formula; symmetry; case; method; remark; result
elementary step Al(CH3)2Cl* → Al(CH3)Cl* + CH3* on NiAl(110) (Al/Ni termination) precovered with 7.5 Cl per nm²; -; cell cross-section 0.94 nm^2; rev-vdW-DF2; "this method missed its lab check on clean surfaces' barriers; the layer rearranges into a higher form than its reference, and a lower one may exist; an adsorbed state may be short-lived; only an estimate, as no saddle converged"; intrinsic activation energy of the surface step, from the adsorbed reactant 0.70 eV
gaseous ZrOI2; -; name: diiodooxozirconium; binary-encounter-Bethe (BEB) theory on G0W0 levels//ωB97X-D3(BJ); not checked against measurements; "total ionization cross section at an incident electron energy of 12 eV 1.51 Å²; total ionization cross section at an incident electron energy of 15 eV 4.77 Å²; total ionization cross section at an incident electron energy of 20 eV 8.95 Å²; total ionization cross section at an incident electron energy of 30 eV 13.7 Å²; total ionization cross section at an incident electron energy of 50 eV 16.6 Å²; total ionization cross section at an incident electron energy of 70 eV 16.6 Å²"
reaction Ni(cyclo[CCHCHCHCH])(CH2CHCH2)* → Ni(CH2CHCH2)* + cyclo[CCHCHCHCH]* on Ni/Si-terminated NiSi(010) (axes b < a < c); -; -; rev-vdW-DF2; -; "nickel-carbon distance in the activated complex (bond being broken) 2.73 Å; absolute value of the transition-state imaginary frequency, frozen slab 86 1/cm; Q_ads^TS (Bader, net) -1.86 e; ZPE correction to E_a,fwd -0.01 eV"
Pd2Al3; P-3m1; free-standing 0.76 nm diameter [2-1-10] nanowire, 12 atoms per repeat, as Al7Pd5; RPBE on rescaled r²SCAN geometries; "not checked against measurements; partly reconstructed from the ideal cut"; "energy ΔE above the bulk crystal at T = 0 K with Pd metal as the reservoir for atoms in excess of stoichiometry 0.763 eV atom⁻¹; surface energy per nominal area at 0 K (excess atoms referenced to Pd metal) 1.42 J m-2"
gas-phase conversion of AlH(CH3)2 to AlH2(CH3) via protonolysis by H2 with release of CH4; -; -; PW6B95-D3(BJ)//ωB97X-D3(BJ); the same calculation in ωB97M-V missed its lab check on activation energies; ΔH‡ (298 K, singlet path, vs. separated reactants) 105.5 kJ mol⁻¹
amorphous In-Ga-Zn-O (In:Ga:Zn = 2:3:1); -; "O atom (bonded to 1 Ga and 2 Zn; to 1 In, 1 Ga and 2 Zn without the defect; 3.14 Å from the defect) at interstitial H (charge -1; as a hydroxyl; nearest metals Ga at 2.3 Å, Zn at 2.5 Å, In at 2.6 Å, Ga at 3.1 Å and In at 3.1 Å)"; DFT-r2SCAN; "not checked against measurements; a learned potential made the glass; metals trap two of the electrons, and in HSE06 such forms are almost never as stable as charge +1; includes a lasting rearrangement of the glass; without the cell's charged background, about 0.2 eV higher per unit of positive charge; with the core hole its sign may differ"; "O 1s binding energy shift in the initial-state approximation, relative to the O mean in the pristine film -0.18 eV; initial-state oxygen 1s core-electron binding energy minus that of the same atom without the defect -0.88 eV"
(100)-oriented orthorhombic Hf0.5Zr0.5O2 on amorphous SiO2; -; "O atom (bonded to 2 Hf at 2.01 to 2.28 Å and 1 Zr at 2.09 Å; 3.2 Å from the defect's centre; 2.9 Å into the orthorhombic Hf0.5Zr0.5O2 from the interface) at an O vacancy (charge -2; 4.5 Å into the orthorhombic Hf0.5Zr0.5O2 from the interface) in a stack"; HSE06 ΔSCF; "atoms' shifts narrowly missed their lab check; one small model of the interface; the alloy is an ordered stand-in"; O 1s CLS vs. the same atom with the defect absent -0.40 eV
amorphous Ga-Zn mixed oxide with a molar Ga-to-Zn ratio of 2:1; -; "Zn atom (bonded to 5 O; 3.91 Å from the defect) at interstitial H (charge -1; as H on metal; nearest metals Ga at 1.6 Å, Ga at 2.5 Å, Ga at 2.9 Å, Ga at 3.0 Å and Ga at 3.2 Å)"; DFT-r2SCAN; "not checked against measurements; a learned potential made the glass; usually not the lowest form at this charge; without the cell's charged background, about 0.2 eV higher per unit of positive charge; with the core hole its sign may differ"; "Zn 1s binding energy shift in the initial-state approximation, relative to the Zn mean in the pristine film -0.60 eV; initial-state zinc 1s core-electron binding energy minus that of the same atom without the defect 0.07 eV"